When thermal ALD of CuAl on Al/Cu-terminated η2-CuAl(001) (axes b < c < a) from Cu(P(CH3)3)(acac), then Al(CH3)3 (doses: 10 Pa for 2 s then 100 Pa for 10 s, with 5 s purges, acac: acetylacetonate) is calculated with a mean-field microkinetic model on RPBE//rev-vdW-DF2 (worse than guessing on published processes) (remark: this model missed its lab check; growth from the precursor alone may be false; the model has no sink for the precursor's carbon, so any that stays limits growth; saturation is unsure, as dense layers rebuild the surface; no growth of CuAl, with solid C favoured; that may be false, as this functional puts deposition too far uphill; the co-reactant alone keeps depositing its own metal), the net growth per cycle of aluminum at a deposition temperature of 300 °C is 0.29 atoms/nm² and the net growth per cycle of copper at a deposition temperature of 300 °C is 0.00 atoms/nm².
We ran a mean-field microkinetic model on RPBE//rev-vdW-DF2 (worse than guessing on published processes) on thermal ALD of RuAl on Al/Ru-terminated RuAl(110) from Ru(acac)2(CO)2, then AlH(CH3)2 (doses: 10 Pa for 2 s then 100 Pa for 10 s, with 5 s purges, acac: acetylacetonate) (remark: this model missed its lab check; the model has no sink for the precursor's carbon, so any that stays limits growth; no growth of RuAl, with solid C favoured; that may be false, as this functional puts deposition too far uphill) and found that its net growth per cycle of aluminum at a deposition temperature of 100 °C is 0.00 atoms/nm², its net growth per cycle of ruthenium at a deposition temperature of 100 °C is 0.00 atoms/nm², its net growth per cycle of aluminum at a deposition temperature of 300 °C is 0.11 atoms/nm² and its net growth per cycle of ruthenium at a deposition temperature of 300 °C is 0.00 atoms/nm².